{"compound": "CO adsorbed on Al-terminated RuAl(100) precovered with 11.2 CO per nm²", "system": "1.07 nm² cell", "method": "rev-vdW-DF2", "C-O bond length within the adsorbate [Å]": 1.13}